At the HSE06//r2SCAN+rVV10 level, the removal of one surface atom as SiBr2(g) on initially clean Si(100)-p(2×2) with buckled dimers after adsorption of 3.4 Br atoms per nm² (1.18 nm² cell) (remark: not checked against measurements; an upper bound) shows a ΔE_removal at the most favorable site found, with any ligands drawn from the surface of 5.22 eV.